DFT results

| Compound | Symmetry | Case | Functional | Remark | Result |
|---|---|---|---|---|---|
| Sc6GeS5 | C2/m | - | LDA | - | N(E) within ~0.4 eV of EF 0.461 states/eV per atom |
| Zr2Ta2NbFe | C2/m | - | PBEsol | - | N(E) within ~0.4 eV of EF 0.874 states/eV per atom; formation energy referenced to the R-3m phases of Zr2Nb3Fe and Zr2Ta3Fe 0.309 meV/atom |
| tantalum diarsenide (TaAs2) | - | (101) film, about 10 Å thick | HSE06 | - | calculated Eg 0.0 eV |
| TaNi4P2 | P42/mnm | (001) surface, 7.0 Å film | r2SCAN | - | mean nearest-neighbor separation 2.247 Å; distance between the top and bottom atomic planes of the slab 5.479 Å; shortest interatomic contact 2.169 Å |
| Zr3Ti2Ir3 | P63/mcm | neutral titanium on the iridium site (TiIr), 32-atom cell, from the pure elements | PET-OMAD-S (machine-learned potential) | - | formation energy E_f 2.4 eV |
| ScPt6Zn | P4/mmm | magnesium-on-zinc substitution (MgZn), 1 in 4 | r2SCAN+SOC | - | N(E) within ~0.4 eV of EF 0.668 states/eV per atom |
| θ-Al2Cu | I4/mcm | magnesium-on-copper substitution (MgCu), 6.25% Mg | PBEsol | doubtful: the k-mesh, or the interpolation on it, may be too coarse | N(E) within ~0.4 eV of EF 0.345 states/eV per atom |
| MgP2H10O10 | P-1 | germanium-on-phosphorus substitution (GeP), 1 in 4 | r2SCAN+D3(BJ) | - | M_tot per cell 1 μ_B; maximum site-projected spin moment 0.105 μ_B |
| AlY | Pm-3m | (110) surface, 15.1 Å film | r2SCAN | - | electron work function 3.4 eV |
| HfMoZr4N6 | Pm | - | PBEsol | - | bulk modulus B0 280 GPa |
| Sr2Rh4ZnGa3 | C222 | Tl substituting for Ga (4-fold site), 1 in 9 | BEEF-vdW | - | N(E) within ~0.4 eV of EF 0.386 states/eV per atom |
| Hf2Se3(010) surface | P21/m | 7.3 Å film | PBEsol | - | specific surface energy 0.8 J m⁻² |
| Ga4P2NSb | Cm | - | PET-OMat-S (machine-learned potential) | - | V/N 20 Å³/atom |
| Sc3BC3 | - | (110) film, about 12 Å thick (on the ordered crystal's own axes) | r2SCAN | - | electron work function 3.7 eV |
| platinum(IV) sulfide (PtS2) | Fd-3m | - | HISS+SOC | - | calculated Eg (direct) 2.682 eV |
| Nb3Al2 | P4/mbm | (100) surface, 10.4 Å film | PBEsol | - | electron work function 4.3 eV |
| Mo5RuAgAl | Pmm2 | tin-on-aluminum substitution (SnAl), 1 in 4 | r2SCAN | - | cell parameter a 4.949 Å; lattice parameter b 4.996 Å; lattice parameter c 4.996 Å; mean dopant-site bond length (CN = 12) 2.826 Å; atomic volume change ΔΩ/Ω0 1.117 % |
| Au3SbBi2 | Cmcm | (100) surface, 20.4 Å film | HSE06 | doubtful: it includes the strain energy of another functional's geometry | specific surface energy 0.5 J m⁻² |
| Y6RuIn2 | P31m | - | r2SCAN | - | N(E) within ~0.4 eV of EF 1.119 states/eV per atom |
| Sc3As2(010) surface | Pnma | 3.9 Å film | r2SCAN+D3(BJ) | - | N(E) within ~0.2 eV of EF 1.348 states/eV per atom |
| Ba2Sr3Ga5Sn | P-6m2 | - | r2SCAN | - | N(E) within ~0.4 eV of EF 0.319 states/eV per atom |
| La2Pt3PdSn2 | P3m1 | - | r2SCAN+SOC | - | N(E) within ~0.2 eV of EF 0.526 states/eV per atom |
| Zr4Pd3PtSnGeSi2 | Cm | - | PBEsol | - | mh* (harmonic average over directions) 0.574 mₑ; formation energy referenced to the Pm phases of Zr4Pt4SnGeSi2 and Zr4Pd4SnGeSi2 0.505 meV/atom |
| RuRh2Ga3 | P4/mmm | - | TM | - | N(E) within ~0.4 eV of EF 0.333 states/eV per atom |
| K2BeO2 | P21/c | - | HSEsol | - | calculated Eg (direct) 4.727 eV |
| SrScSn | P4/nmm | - | r2SCAN | - | cell parameter a 4.789 Å; lattice parameter c 8.265 Å; ρ_calc 4.402 g/cc; mean nearest-neighbor separation 3.193 Å; shortest interatomic contact 3.021 Å |
| MoPt3 | Pmmm | - | PBEsol+DMFT | - | max. long-lived d moment (PM state) 0.165 μ_B; max. d-shell μ_inst 1.784 μ_B; quasiparticle mass enhancement 1.073 |
| Sr2Pd4CuGe3 | C222 | silver-on-palladium substitution (AgPd) (site 2 of 3), 1 in 12 | PET-OMat-S (machine-learned potential) | - | energy of substitution 1.1 eV |
| Sc2IrPtIn4 | Amm2 | neutral missing scandium atom (VSc) (next to 2 Pt), 24-atom cell, from the pure elements | PBEsol | - | formation energy E_f 2.5 eV |
| La8Ge5Sn | I-4 | neutral tin on the germanium site (SnGe) (site 1 of 2), 28-atom cell | r2SCAN+D3(BJ)-ATM+SOC | - | N(E) within ~0.4 eV of EF 0.404 states/eV per atom |
| Pt2Co3Cu3 | C222 | - | MACE-MPA-0 (machine-learned potential) | doubtful: the cell and its end members may not have kept one structure | formation energy referenced to the I4/mmm phases of PtCu3 and PtCo3 96.10 meV/atom |
| Ca2YGa6 | - | (10-10) film, about 13 Å thick ({11-20} on the underlying hexagonal axes), with Sr for the outermost Ca | HSE12s+SOC | - | N(E) within ~0.2 eV of EF 0.427 states/eV per atom |